First-principles data

Task: estimate the SOGGA result for Ba2Cu2HfSe4S (Cm).
Answer: energy of mixing from Ba2Cu2HfS5 and Ba2Cu2HfSe5 in the C2/m structure 7.802 meV/atom